Simulation summary

Calculations on HgK2Cl6 (space group Fm-3m) with DFT (PBE) yield a magnetic moment per atom of 0.05 μ_B/atom.

With DFT (PBE), we obtain for cubic Laves phase Pt2Gd a magnetic moment per atom of 0.00 μ_B/atom. Measurements on Pt2Gd (Fd-3m) find a saturation moment per atom of 2.26 μB.

With r2SCAN+U+rVV10, we obtain for Mn3Ca2O8 (space group C2/m) (remark: the magnetic order is undecided) a magnetic moment per atom of 0.69 μ_B/atom.

With r2SCAN meta-GGA, we obtain for CsNaV2O6 (space group P-1) a magnetic moment per atom of 0.00 μ_B/atom.

Calculations on CaAlO(BO3) (space group P-6) with r2SCAN meta-GGA yield a magnetic moment per atom of 0.00 μ_B/atom.

Calculations on potassium hexafluoroarsenate (space group F-43m) with PBE0 yield a magnetic moment per atom of 0.00 μ_B/atom.

Calculations on WTa3C4 (space group P3m1) with r2SCAN meta-GGA yield a magnetic moment per atom of 0.00 μ_B/atom.

With r2SCAN meta-GGA, we obtain for BiAuCs6F (space group F-43m) a magnetic moment per atom of 0.11 μ_B/atom.